Computed values

| Compound | Symmetry | Method | Width of hyperbolic range [eV] | Mean interband ε2 from 800 to 2500 nm |
|---|---|---|---|---|
| Ca$_2$RhIr$_3$Ga$_4$ | P$\bar{4}$m2 | r²SCAN | 0.00 | 38 |